DFT results

Task: estimate the HSE06 result for an O atom (bonded to 1 Si at 1.62 Å and 2 Hf at 2.06 to 2.34 Å; 4.0 Å from the defect's centre; 0.9 Å into the amorphous HfO2 from the interface) at an O vacancy with added H (charge +1; 1.2 Å into the amorphous HfO2 from the interface) in a stack of a-HfO₂/a-SiO₂ stack (remark: one small model of the interface).
Answer: net charge on O from ground-state IAO population analysis -0.84 e

Task: estimate the HSE06 result for an O atom (bonded to 2 Si at 1.65 Å with an angle of 134°; 1.5 Å from the defect's centre; 0.9 Å into the amorphous SiO2 from the interface at the Si face (0001) of 4H-SiC) at an O vacancy with added H (charge 0; spin moment 1 μB; 1.6 Å into the amorphous SiO2 from the interface at the Si face (0001) of 4H-SiC) in a stack of 4H-SiC with a nitrided SiO₂ dielectric on its polar faces (remark: one small model of the interface; a lower structure may be missing).
Answer: net charge on O from ground-state IAO population analysis -0.90 e

Q: What does HSE06 give for an O atom (bonded to 3 Hf at 1.96 to 2.20 Å; 4.5 Å from the defect's centre; 2.2 Å into the amorphous HfO2 from the interface) at an O vacancy (charge 0; 2.7 Å into the amorphous HfO2 from the interface) in a stack of HfO₂ on (001)-oriented Si (remark: one small model of the interface)?
A: The net charge on O from ground-state IAO population analysis is -0.72 e.

Task: estimate the HSE06 result for an O atom (bonded to 1 Al at 1.77 Å and 2 Zn at 1.88 to 2.02 Å; 2.8 Å from the defect's centre; 0.4 Å into the amorphous Al2O3 from the interface) at an O vacancy (charge 0; 0.1 Å into the amorphous Al2O3 from the interface) in a stack of a-Al₂O₃/a-InGaZn₄O₇ stack (remark: one small model of the interface; includes a wider rearrangement of the stack).
Answer: net charge on O from ground-state IAO population analysis -1.13 e

Task: estimate the HSE06 result for an O atom (bonded to 3 Zr at 2.06 to 2.15 Å; 2.4 Å from the defect's centre; 1.2 Å into the amorphous ZrO2 from the interface) at an O vacancy (charge 0; 0.9 Å into the amorphous Al2O3 from the interface) in a stack of a-ZrO₂/a-Al₂O₃ stack (remark: one small model of the interface; includes a wider rearrangement of the stack).
Answer: net charge on O from ground-state IAO population analysis -0.77 e

Task: estimate the HSE06 result for an added O atom (bonded to 2 Si at 1.61 to 1.62 Å with an angle of 162°; 2.0 Å into the Si from the interface) at interstitial O (charge 0; 2.0 Å into the Si from the interface) in a stack of SiO₂ on (110)-oriented Si (remark: one small model of the interface).
Answer: net charge on O from ground-state IAO population analysis -0.92 e

Q: What does HSE06 on HSE06+D3(BJ) geometries give for an O atom (bonded to 2 Hf at 1.92 to 1.96 Å with an angle of 137°; 4.7 Å from the defect's centre; 6.6 Å into the amorphous HfO2 from the other interface) at an O vacancy (charge 0; 5.2 Å into the amorphous HfO2 from the interface) in a stack of a-HfO₂/ML-WS₂ (remark: one small model of the interface)?
A: The net charge on O from ground-state IAO population analysis is -0.72 e.

Task: estimate the HSE06 result for an O atom (bonded to 3 Si at 1.84 to 1.85 Å; 4.8 Å from the defect's centre; 2.3 Å into the amorphous SiO2 from the Si/SiO2 interface at the channel's lower face) at an O vacancy (charge +2; 2.6 Å into the amorphous SiO2 from the SiO2/HfO2 interface nearest the channel's lower face) in a stack of HfO2/SiO2 on Si(001) (remark: one small model of the interface; includes a wider rearrangement of the stack; atoms move off their sites).
Answer: net charge on O from ground-state IAO population analysis -0.82 e

Task: estimate the HSE06 on HSE06+D3(BJ) geometries result for an O atom (bonded to 1 O at 1.46 Å and 3 Hf at 2.09 to 2.29 Å; 1.5 Å from the defect's centre; 2.4 Å into the amorphous HfO2 from the interface) at an O dangling bond (backed by three Hf) (charge +1; 1.5 Å into the amorphous HfO2 from the interface) in a stack of a-HfO₂/ML-MoS₂ (remark: one small model of the interface; the defect has rebonded away from its first site).
Answer: net charge on O from ground-state IAO population analysis -0.42 e

Q: What does HSE06 give for an O atom (bonded to 2 Si at 1.64 to 1.65 Å with an angle of 134°; 2.5 Å from the defect's centre; 2.1 Å into the amorphous SiO2 from the interface) at an O vacancy (charge 0; 0.7 Å into the amorphous SiO2 from the interface) in a stack of SiO₂ on the (001) surface of Si₀.₅Ge₀.₅ constrained in plane to the silicon lattice (remark: one small model of the interface; the alloy is an ordered stand-in)?
A: The net charge on O from ground-state IAO population analysis is -0.91 e.

Q: What does HSE06 give for an O atom (bonded to 1 H at 0.99 Å, 1 Zn at 1.98 Å and 1 In at 2.01 Å; bonded to the added H; 0.9 Å into the amorphous InGaZnO4 from the interface) at a Ga vacancy with added H (charge 0; 1.3 Å into the amorphous InGaZnO4 from the interface) in a stack of a-SiO₂ on a-InGaZnO₄ (model 2) (remark: one small model of the interface; includes a wider rearrangement of the stack; atoms move off their sites)?
A: The net charge on O from ground-state IAO population analysis is -0.94 e.

Q: What does HSE06 give for an O atom (bonded to 3 Al at 1.78 to 1.89 Å; 2.9 Å from the defect's centre; 5.3 Å into the amorphous Al2O3 from the other interface) at an O vacancy with added Cl (charge +1; 5.2 Å into the amorphous Al2O3 from the interface) in a stack of a-Al₂O₃/a-InGaZnO₄ stack (remark: one small model of the interface)?
A: The net charge on O from ground-state IAO population analysis is -0.88 e.

Q: What does HSE06 give for an O atom (bonded to 4 Al at 1.89 to 2.03 Å; 2.3 Å from the defect's centre; 3.1 Å into the amorphous Al2O3 from the interface at the N face (000-1) of Al0.25Ga0.75N) at an O vacancy (charge +2; 1.7 Å into the amorphous Al2O3 from the interface at the N face (000-1) of Al0.25Ga0.75N) in a stack of Al₂O₃-covered Al₀.₂₅Ga₀.₇₅N(0001) (remark: one small model of the interface; the glass has partly ordered; includes a wider rearrangement of the stack)?
A: The net charge on O from ground-state IAO population analysis is -0.83 e.

Task: estimate the HSE06 result for an O atom (bonded to 3 La at 2.26 to 2.37 Å; 3.8 Å from the defect's centre; 6.2 Å into the amorphous La2O3 from the interface) at an O vacancy (charge +1; spin moment 1 μB; 3.5 Å into the amorphous La2O3 from the interface) in a stack of amorphous La2O3 on amorphous HfO2 (remark: one small model of the interface).
Answer: net charge on O from ground-state IAO population analysis -0.71 e

Task: estimate the HSE06 result for an O atom (bonded to 1 Si at 1.62 Å, 1 Ga at 2.16 Å and 1 In at 2.18 Å; bonded to the added Si; 2.5 Å into the amorphous InGa3Zn2O8 from the interface) at Si on Ga's site with added H (charge +2; 1.8 Å into the amorphous InGa3Zn2O8 from the interface) in a stack of a-HfO₂/a-InGa₃Zn₂O₈ stack (remark: one small model of the interface; includes a wider rearrangement of the stack).
Answer: net charge on O from ground-state IAO population analysis -0.87 e

Q: What does HSE06 give for an O atom (bonded to 2 Hf at 2.14 to 2.30 Å and 2 Zr at 2.21 to 2.33 Å; 4.6 Å from the defect's centre; 2.3 Å into the orthorhombic Hf0.5Zr0.5O2 from the interface) at an O vacancy (charge 0; 1.9 Å into the amorphous SiO2 from the interface) in a stack of Hf₀.₅Zr₀.₅O₂ (orthorhombic, (100) orientation) on SiO₂ (amorphous) (remark: one small model of the interface; the alloy is an ordered stand-in)?
A: The net charge on O from ground-state IAO population analysis is -0.84 e.